First-principles data

We ran HSE06 + one-dimensional multiphonon theory on As on N's site next to a vacancy of N in wurtzite GaN (P63mc) (net spin 0 μB at charge +3 and 1 μB at charge +2, in a metastable form at charge +2) (remark: one charge is never the lowest (negative U); the repulsion is overstated; such values missed their lab check badly, and real capture can be far faster) and found that its direct nonradiative multiphonon hole capture cross section at T = 300 K, initial charge state +2 is 1.1e-19 cm², its direct nonradiative multiphonon hole capture cross section at T = 150 K, initial charge state +2 is 5.1e-21 cm², its direct nonradiative multiphonon hole capture cross section at T = 450 K, initial charge state +2 is 4.1e-19 cm², its hole trapping coefficient at 300 K via direct multiphonon emission, trap charge state +2 prior to capture is 1.1e-12 cm³/s and its thermal activation energy of σp near 300 K, hole capture by the defect in charge state +2 is 0.10 eV. When As on Si's site next to a vacancy of Si in 4H-SiC (P63mc) (on the quasi-cubic site of Si and the quasi-cubic site of Si, net spin 2 μB at charge -1 and 1 μB at charge -2) is calculated with HSE06 + one-dimensional multiphonon theory (remark: the spin is unsure; from an extrapolated curve; such values missed their lab check badly, and real capture can be far faster), the direct multiphonon electron capture cross-section at 300 K, charge state -1 is 1.5e-20 cm², the direct multiphonon electron capture cross-section at 150 K, charge state -1 is 3.5e-21 cm², the direct multiphonon electron capture cross-section at 450 K, charge state -1 is 3.5e-20 cm², the electron trapping coefficient at 300 K via direct multiphonon emission, trap charge state -1 prior to capture is 2.9e-13 cm³/s and the local Arrhenius activation energy of the electron-capture cross-section σn at about 300 K, trap charge -1 before capture is 0.05 eV.